First-principles data

According to r2SCAN with semicore states, an In atom (bonded to 5 O at 2.09 to 2.20 Å) in InGaZnO$_4$ (amorphous, low density, 5.53 g/cm³) (defect-free, quenched sample 7) (remark: such values missed their lab check, which had only other elements; a learned potential made the glass) has a nuclear quadrupole interaction constant C_Q(¹¹⁵In) of 324 MHz.